crystal; symmetry; case; functional; remark; result
wz-CdSe (P6_3mc) with 2.78% Br substitution on the Se sublattice, 4.9×10²⁰ cm⁻³; -; periodic array of neutral dopants, at the undoped r2SCAN+rVV10 lattice, no spin-orbit coupling; HSE06 on r2SCAN geometries; this method missed its lab check; "rise of the absorption edge (undoped host with as many electrons in rigid bands) 1.262 eV; optical effective mass (undoped host with as many electrons in rigid bands) 0.315 m_e; unscreened plasma energy (undoped host with as many electrons in rigid bands) 1.46 eV"
Ir in place of one Si atom 0.4 Å below the Si-terminated NbSi2(10-12) surface; -; -; BEEF-vdW on rescaled rev-vdW-DF2 geometries; the same calculation in rev-vdW-DF2 missed its lab check on pure metals; "substitution energy (Ir taken from solid Ir, Si returned to solid Si) 0.91 eV; segregation energy (from the like site 4.1 Å deep, negative if this site is favored) -0.56 eV"
Si dangling bond with two Si and one O back bonds near the Si(001)/HfSiO4 interface; -; 0.7 Å into the Si from interface 1, the upper (001) face of Si against HfSiO4, total charge 0, reaction: Si-H + H′2 → Si-H′ + HH′; RPBE + transition-state theory with a kT/h prefactor; "one path at one site in one model; the products have a lower arrangement; the same calculation in HSE06 missed its lab check"; "log10 of the zero-point-corrected reverse rate per second (at 125 °C) -9.3; log10 of the zero-point-corrected reverse rate per second (at 400 °C) 0.0"
amorphous In-Ga-Zn oxide (In:Ga:Zn = 2:1:2); -; "O atom (bonded to 1 In, 1 Ga and 1 Zn; 3.16 Å from the defect) at an O vacancy holding one H (charge -1; as H on metal; the missing O was bonded to 2 In and 2 Zn; nearest metals In at 2.0 Å, Zn at 2.0 Å, In at 2.1 Å, Zn at 2.3 Å and Ga at 3.4 Å)"; HSE06 on r2SCAN geometries; "such values missed their lab check; a learned potential made the glass; it may ionize in a larger cell; metals trap two of the electrons, and in HSE06 such forms are almost never as stable as charge +1"; quadrupole coupling C_Q of ¹⁷O 5.05 MHz
wurtzite BeO; P63mc; Sc on Be's site; r2SCAN with HSE06 band edges; "such peaks were too low in GaN; this method missed its lab check on levels"; emission peak if radiative (hole capture at charge 0) 5.84 eV
Nb4N3; I4/mmm; B interstitial (B_i), most stable site, B next to 6 Nb, B taken from α-rhombohedral B; PBEsol on rescaled r2SCAN geometries; not checked against measurements; solution energy (without zero-point energy) -0.97 eV
H/Si(001)-(2×1) (fully covered apart from the reacting sites); -; "band of the antisymmetric Si-H stretch of SiH3 bonded to C (mixed with the antisymmetric Si-H stretch of SiH3 bonded to Si; one mode per cell) at the reacting site after the step Si2H6(g) → SiH3* + SiH3* (at the two atoms of one dimer (bare Si and bare C)), 2.4 nm² cell"; rev-vdW-DF2; the product may have lower forms; harmonic wavenumber 2151 cm-1
MgZn7Se8; F-43m; Cl at the Se position (Cl_Se), an ordered alloy, on the 16e site with 3 Zn + 1 Mg neighbours at a mean 2.47 Å, in the growth that favours it most, with chemical potentials relative to the elements of -2.62 eV for Cl and -1.7 eV for Se; r2SCAN with HSE06 band edges + a hydrogenic model with r2SCAN's band mass; not checked against measurements; formation energy with Fermi level at valence band top (charge 0) 1.78 eV
wurtzite AlN; P63mc; Sc on Al's site next to Ti on Al's site, charge -1, spin 1, about Cs symmetry, nucleus: Al with 4 N at 1.84 to 1.90 Å, 3.16 Å from the atom with the most spin, mean of 2 alike; DD-PBE0 on HSE06 geometries; -; "quadrupole coupling eQVzz/h of ²⁷Al -3.57 MHz; net spin on the atom (in its Voronoi cell) 0.006 electrons"
alpha-quartz silicon dioxide; -; Sn–S complex (Sn_Si–S_O), charge +1, spin 1/2, about C1 symmetry; DD-PBE0 on HSE06 geometries; -; "net spin on all the O atoms 0.12 electrons; net spin on all the S atoms 0.88 electrons; net spin on all the Si atoms 0.00 electrons; net spin on all the Sn atoms -0.01 electrons"
bilayer of GaSe-type GaInTe2 (Te-Ga-In-Te from the bottom) sliding from AbbA BccB to AbbA CaaC stacking; -; sites lettered from the bottom, anions in capitals; LDA; not checked against measurements; peak interlayer shear stress (out of AbbA BccB stacking) 419 MPa
alpha-Al2O3; R-3c; C on O's site next to a vacancy of O, net spin 1 μB at charge -1 and 0 μB at charge -2, in a metastable form at charge -2; HISS; such barriers missed their lab check, and real ones can be far lower; "classical capture barrier from the configuration-coordinate curves (electron capture at charge -1) 0.59 eV; Marcus capture barrier (electron capture at charge -1) 0.59 eV"
β-silicon nitride; P6_3/m; C–C complex (C_N–C_N), in its lowest form at each charge; DD-r2SCAN; "the pair may not be bound; its two charges lie on unlike sites or axes; not checked against measurements"; "transition level above valence band (0/-2) 3.90 eV; pressure coefficient of the transition level's height above the valence band (0/-2) 11 meV/GPa; pressure coefficient of the transition level's depth below the conduction band (0/-2) 3 meV/GPa"
gas-phase reaction Si(NH2)(OCH3)3 + NH3 → Si(NH2)2(OCH3)2 + CH3OH; -; -; ωB97M-V//ωB97X-D3(BJ); -; "reaction enthalpy at 298 K 44.0 kJ/mol; Gibbs energy of reaction at 100 °C and 1 bar 38.6 kJ/mol; Gibbs energy of reaction at 200 °C and 1 bar 36.2 kJ/mol; Gibbs energy of reaction at 300 °C and 1 bar 33.6 kJ/mol; Gibbs energy of reaction at 400 °C and 1 bar 30.8 kJ/mol"
amorphous 5:1:6 indium-gallium-zinc oxide; -; "O atom (bonded to 2 In, 1 Ga and 1 Zn; 3.08 Å from the defect) at an O vacancy holding one H (charge -1; as H on metal; the missing O was bonded to 3 In and 1 Ga; nearest metals In at 2.2 Å, In at 2.6 Å, Ga at 2.7 Å, In at 2.8 Å and In at 3.3 Å)"; r2SCAN; "such values missed their lab check; a learned potential made the glass; it may ionize in a larger cell; metals trap two of the electrons, and in HSE06 such forms are almost never as stable as charge +1"; "quadrupole coupling C_Q of ¹⁷O 1.81 MHz; field-gradient asymmetry η 0.81"
thermal (non-plasma) ALD of TiSi2 on the Si/Ti-terminated C54-TiSi2(131) surface (lattice axes a < b < c), TiF4 first, then SiH3N(CH3)2; -; doses: 10 Pa for 2 s then 100 Pa for 10 s, with 5 s purges; a mean-field microkinetic model on optB88-vdW//rev-vdW-DF2 (worse than guessing on published processes); "this model missed its lab check; some by-products' volatility is assumed; saturation is unsure, as dense layers rebuild the surface; no growth of TiSi2, with solid SiC favoured; that may be false, as this functional puts deposition too far uphill"; "net Si growth per cycle (100 °C) 0.00 atoms/nm²; net Ti growth per cycle (100 °C) 0.00 atoms/nm²"
Al/P co-doped orthorhombic Pbcn HfO2 with 9.38% Al and 9.38% P on the cation sites; -; stress-free, one quasi-random Hf26Al3P3O64 cell; PBEsol; not checked against measurements; "shortest edge of the pseudocubic cell 4.874 Å; middle edge of the pseudocubic cell 5.044 Å; longest edge of the pseudocubic cell 5.398 Å"
monoclinic hafnia; P2_1/c; Sr–S complex (Sr_Hf–S_O), charge -1, spin 1/2, on the O site with 3 Hf at a mean 2.08 Å, about C1 symmetry; DD-PBE0 on HSE06 geometries; this charge is never the stable one; "net spin on all the Hf atoms 0.00 electrons; net spin on all the O atoms 0.41 electrons; net spin on all the S atoms 0.57 electrons; net spin on all the Sr atoms 0.02 electrons"
otherwise H-passivated Ge(110) surface; -; reaction SiH2Br2(g) → SiH2Br* + Br* (dissociative adsorption) at two bonded surface atoms (bare Ge and bare Ge), 1.36 nm² cell; r2SCAN+rVV10; not checked against measurements; "adsorption energy before reaction (negative if bound) -0.44 eV; reaction energy (from the separated reactants to the product) -1.84 eV"
galena (lead(II) sulfide); -; B at the Pb position (B_Pb), in the growth that favours it most, with chemical potentials relative to the elements of -0.24 eV for B and -0.54 eV for Pb; r2SCAN+rVV10 with HSE06 band edges; not checked against measurements; "formation energy with Fermi level at valence band top (charge +1) 0.78 eV; formation energy with Fermi level in mid gap 1.18 eV"
thermal ALD of RuAl on Al-terminated RuAl(100) from RuCp2, then Al(CH3)3, then H2; -; doses: 10 Pa for 2 s then 100 Pa for 10 s then 100 Pa for 10 s, with 5 s purges; a mean-field microkinetic model on r2SCAN+rVV10//rev-vdW-DF2 (worse than guessing on published processes); "this model missed its lab check; the model has no sink for the precursor's carbon, so any that stays limits growth; the cycles deposit an excess of the co-reactant's metal, with solid C favoured; the co-reactant alone keeps depositing its own metal"; net Ru growth per cycle (400 °C) 0.013 atoms/nm²
zinc-blende GaP; F-43m; Mg on Ga's site next to O on P's site, charge -1, spin 1/2, about Cs symmetry, nucleus: P with 4 Ga at 2.35 to 2.37 Å, 2.36 Å from the atom with the most spin, mean of 2 alike; r2SCAN on HSE06 geometries; the isotropic part lacks core polarization; "isotropic ³¹P hyperfine coupling a 128 MHz; axial ³¹P hyperfine coupling b (A∥ = a + 2b) 16.8 MHz"
clean Mo(100) surface after addition of 10.1 N/nm²; -; recoil ejection of Mo from the surface, kick along the outward normal to the Mo atom, which has 9 Mo-Mo and 4 Mo-N bonds to the surface and lies 0.25 Å below the highest atom, 0.79 nm² cell at 0 K, one trajectory after a recoil of 7.634 eV; r2SCAN molecular dynamics; -; "gain in potential energy (at 176.58 fs) 6.66 eV; gain in potential energy (at 227.11 fs) 6.90 eV"
PF3 adsorbed on Ni-terminated δ-Ni2Si(100) (axes b < a < c) precovered with 1.9 PF3 per nm²; -; 1.05 nm² cell; rev-vdW-DF2; -; "shortest bond from adsorbate P to surface Ni 2.08 Å; longest F-P bond length within the adsorbate 1.58 Å"